compound, functional, Mn-C distance to the leaving ligand in the reactant [Å], total Wiberg-Mayer bond order to the leaving ligand, relaxed force constant of the bond that breaks [N/m], Bader charge on the leaving ligand in the reactant [e], electronic dissociation energy to unrelaxed fragments [kJ/mol]
gas-phase reaction MnCp(CO)2(PH3) → MnCp(CO)(PH3) + CO, PBE0-D3(BJ), 1.764, 1.08, 350, -0.31, 245